First-principles data

The band of the O-H stretch of weakly hydrogen-bonded OH bonded to Ga and Si (one mode per cell) at the reacting site before the step Ga-O-H* + HfCl4 → Ga-O-HfCl3* + HCl (earlier: GaMe3 binds at O-H and loses Me as CH4, then H2O replaces the grafted group's Me with OH, releasing CH4 (twice)) on α-cristobalite SiO2(101) with a single-silanol density of 4.9 nm⁻² (cell area 1.6 nm²) was studied in rev-vdW-DF2 (remark: not checked against measurements), where its infrared intensity (per cell, field normal to the surface) equals 8.0 km/mol.
SiHBr* → SiH* + Br* on Mo(321) was studied in harmonic transition-state theory on RPBE//rev-vdW-DF2 (remark: no saddle, as the path falls straight to the products), where its log10 of the forward rate constant in s⁻¹ (200 °C) equals 11.7, its log10 of the forward rate constant in s⁻¹ (300 °C) equals 11.8, its log10 of the forward rate constant in s⁻¹ (400 °C) equals 11.8 and its log10 of the backward rate constant in s⁻¹ (300 °C, per site at unit coverages) equals 1.5.
the gas-phase dissociative electron attachment e⁻ + NbF5(NCMe) → NbF4(NCMe) + F⁻ (NCMe: acetonitrile) was studied in r²SCAN-D4//ωB97X-D3(BJ) (remark: not checked against measurements), where its thermochemical threshold energy at 0 K equals 2.22 eV.
Within DFT-HSE06, an In vacancy near the interface of HfO2 on In-terminated InAs(001) (3.5 Å into the InAs from interface 2, the lower cation-terminated (001) face of InAs against HfO2, at a site bonded to 4 As) (remark: one site in one model; one charge is only metastable; the defect moves or rebonds away from this site; this method missed its lab check; includes rebonding) is found to have a mass-weighted displacement ΔQ between the charge states (+1/0) of 33.0 amu^½ Å.
ruthenium at the coincidence-lattice interface between the (111) face of Rh and the (001) face of TiN (one solute per 1.00 nm² of interface, lattice-matched at 16:11 surface cells with a 4.3° twist, mismatch strain of 2.4% and -0.8% taken up by TiN) was studied in RPBE (remark: the same calculation in r2SCAN missed its lab check; an idealized interface, with no sites tried inside the TiN), where its Rice-Wang change in the work of separation per solute atom (negative if embrittling) (solute on the TiN fracture surface) equals 2.83 eV.
Ge on P's site in zinc-blende InP (space group F-43m) (charge 0, spin 1/2, about C1 symmetry) was studied in r²SCAN on HSE06 geometries (remark: sensitive to the k-mesh), where its net spin on all the Ge atoms equals 0.27 electrons, its net spin on all the In atoms equals 0.15 electrons and its net spin on all the P atoms equals 0.58 electrons.
Within rev-vdW-DF2 on r²SCAN+rVV10 geometries, the reaction Si-O + CH3OH → Si-OCH3 + H-O of one molecule with one Si-O bond in bridged organosilica glass (SiCOH) with 25% CH2 and 75% O bridges (simulated as Si32C16O48H32) (one typical bond, r = 1.62 Å, θ(Si–O–Si) = 133°, nearest neighbors of attacked Si: 3 O and 1 C, of leaving O: 2 Si) (remark: barely checked against measurements; the glass is a bond-switching model; probably about 0.2 eV too low, to judge by coupled cluster on molecules; the highest of 2 saddles) is found to have a transition-state energy (relative to the free gas and the empty glass) of 1.79 eV and an activation barrier (from the molecule's lowest state beside the bond) of 2.45 eV.
Within r²SCAN+rVV10 on rev-vdW-DF2 geometries, an ordered monolayer of the carboxylic acid C13H10O2 (R-COOH → RCOO* + ½ H2, R = biphenyl-4-yl) on bare Rh(111) (3.22 molecules per nm², 1 per cell) (remark: not checked against measurements) is found to have a reaction energy per molecule (from the uncoated surface and the gas, negative if favourable) of -1.58 eV and a work function of the uncoated surface of 5.25 eV.
Interstitial tantalum in cristobalite-like germanium diselenide (space group I-42d, no. 122) (using elemental reference phases for the atomic chemical potentials) was studied in r²SCAN+rVV10 with HSE06 band edges (remark: a lower state may be missing; not checked against measurements), where its formation energy with Fermi level in mid gap equals 1.45 eV and its most stable charge with Fermi level in mid gap equals 1 e.
MgZnO2, Pmc2₁ phase, with 12.5% of Zn replaced by Sb (2.6 × 10^21 cm^-3) (ordered alloy host, neutral periodic dopants, undoped r2SCAN lattice kept, Wyckoff site symmetry m, no SOC) was studied in LAK on r²SCAN geometries (remark: not checked against measurements; the host is distorted throughout the cell; another form is close in energy, and other methods may prefer it), where its theoretical mean energy of the lowest majority-spin impurity band in the gap (above the valence band edge) equals 1.00 eV, its theoretical bottom of the lowest majority-spin impurity band in the gap (above the valence band edge) equals 0.67 eV, its theoretical top of the lowest majority-spin impurity band in the gap (above the valence band edge) equals 1.09 eV, its filling of the lowest majority-spin impurity band in the gap equals 100 %, its share on Sb of the lowest majority-spin impurity band in the gap equals 24 % and its share on Sb's neighbors of the lowest majority-spin impurity band in the gap equals 60 %.
Within DFT-r2SCAN, tantalum at the gallium position in zinc blende gallium(III) phosphide (space group F-43m, no. 216) (M_tot = 1 μ_B at q = +1, M_tot = 2 μ_B at q = 0) (remark: such barriers missed their lab check, and real ones can be far lower) is found to have a Marcus capture barrier (hole capture at charge 0) of 0.49 eV.
Within DFT-HSE06, beryllium at the boron position next to carbon at the nitrogen position in BN (boron nitride) (space group F-43m, no. 216) (ground-state structure at each charge state q) (remark: the pair may not be bound; not checked against measurements) is found to have a change in formation energy at a hydrostatic volume change of -1.5% (charge -2, Fermi level at the valence band top) of 204 meV, a change in formation energy at a hydrostatic volume change of +1.5% (charge -2, Fermi level at the valence band top) of -205 meV, a change in formation energy at -2% biaxial strain in the (001) plane in the most favourable orientation (charge -2, Fermi level at the valence band top) of 200 meV, a change in formation energy at +2% biaxial strain in the (001) plane in the most favourable orientation (charge -2, Fermi level at the valence band top) of -805 meV, a change in formation energy at -1% strain under uniaxial stress along [110] in the most favourable orientation (charge -2, Fermi level at the valence band top) of 0 meV and a change in formation energy at +1% strain under uniaxial stress along [110] in the most favourable orientation (charge -2, Fermi level at the valence band top) of -204 meV.